First-principles data

free-standing (001) slab of monoclinic (P21/c) Hf₀.₅Zr₀.₅O₂ with 6 cation layers, Hf and Zr on alternating planes, 2×1 lateral cell, bare faces, 1 Zn_Hf + 1 V_O in each 53 Å² cell, dopants at the film centre
functional: r²SCAN+rVV10
remark: not checked against measurements; its sign can depend on which middle layer the dopants took
ΔE_vac(doped) − ΔE_vac(undoped), both taken as the originally higher-E_vac face minus the originally lower one: 0.26 eV